Calculations on the reaction O-AlH2(NEtMe2)* + O3 → O-AlH(NEtMe2)(OOOH)* (oxidant's insertion; following O-H* + AlH3(NEtMe2) → O-AlH2(NEtMe2)* + H2; the grafted Al is bonded to one O of the surface) on silanol-terminated SiO2(101) in the α-cristobalite structure, αOH = 4.9 OH/nm² (single silanols only) (surface supercell of 1.63 nm²) with r2SCAN+rVV10 yield a length of the new Al-O bond in the product of 1.78 Å and a length of the new H-O bond in the product of 0.98 Å. Calculations on an O atom (bonded to 1 In and 3 Ga; to 1 In and 2 Ga without the defect; 2.34 Å from the defect) at an O vacancy (charge +2; the missing O was bonded to 3 Ga; nearest metals Ga at 2.0 Å, Ga at 2.1 Å, Ga at 2.2 Å, In at 3.2 Å and Ga at 3.7 Å) in non-crystalline In-Ga oxide of metal composition In:Ga = 1:2 with r2SCAN meta-GGA (remark: such values missed their lab check; a learned potential made the glass; includes a lasting rearrangement of the glass) yield a quadrupole coupling C_Q of ¹⁷O of 4.09 MHz and a field-gradient asymmetry η of 0.60. Calculations on a Ga atom (bonded to 4 O; 3.22 Å from the defect) at interstitial H (charge +1; as a hydroxyl; nearest metals Ga at 2.4 Å, Ga at 2.6 Å, Zn at 2.6 Å, Ga at 2.6 Å and Zn at 3.2 Å) in non-crystalline Ga-Zn oxide of metal composition Ga:Zn = 2:1 with HSE06 on r2SCAN geometries (remark: such values missed their lab check; a learned potential made the glass) yield a quadrupole coupling C_Q of ⁷¹Ga of -13.3 MHz. Calculations on a free-standing (-111) film of 5 cation layers cut from monoclinic (P21/c) HfO2 (with 4 × (O replaced by NH) on each face per 44 Å² cell) with r2SCAN+rVV10 (remark: not checked against measurements; sensitive to the arrangement of H) yield a change in ionisation energy from the bare film (from the bulk band edge, mean of both faces) of -2.38 eV. With r2SCAN+rVV10//rev-vdW-DF2, we obtain for the dissociation of adsorbed SiH(CH3)3 into adsorbed Si(CH3)3 and H on F-precovered Ru(0001) (11.8 F atoms per nm²) (A = 1.02 nm²) (remark: the same calculation in rev-vdW-DF2 missed its lab check on clean surfaces' barriers; the barrier may be too high, as the path starts above the reactants' lowest state; any barrier to entering the layer is left out) an energy of the transition state relative to the gas-phase reactant of -0.10 eV. With HSE06-D3//r2SCAN+rVV10, we obtain for the MoO2Cl2 + bare rutile GeO2(110) system (0.93 intact molecules per nm²) (remark: not checked against measurements; depends on the slab's thickness) an adsorption energy (negative if bound) of -1.73 eV. With HSE06 on r2SCAN geometries, we obtain for an In atom (bonded to 5 O; 3.62 Å from the defect) at an O vacancy holding one H (charge +1; as H on metal; the missing O was bonded to 3 In; nearest metals In at 2.0 Å, In at 2.1 Å, In at 2.3 Å, Zn at 2.8 Å and Ga at 3.3 Å) in non-crystalline In–Ga–Zn oxide with [In]:[Ga]:[Zn] = 3:1:1 (remark: such values missed their lab check, which had only other elements; a learned potential made the glass; includes a lasting rearrangement of the glass) a quadrupole coupling C_Q of ¹¹⁵In of -210 MHz. Calculations on a Ge-for-Mg substitution in MgO (magnesium monoxide) (N↑ − N↓ equivalent to 1 μB at q = +1 and 0 μB at q = 0) with HSE06 hybrid DFT (remark: one charge is never the lowest (negative U); such values missed their lab check) yield a relaxation energy (charge +1, from the geometry of charge 0) of 1.50 eV, a Huang Rhys factor (charge +1, from the geometry of charge 0) of 20, an effective phonon energy (charge +1, along the +1/0 configuration coordinate) of 69 meV, a relaxation energy (charge 0, from the geometry of charge +1) of 1.64 eV, a Huang Rhys factor (charge 0, from the geometry of charge +1) of 21 and an effective phonon energy (charge 0, along the +1/0 configuration coordinate) of 73 meV.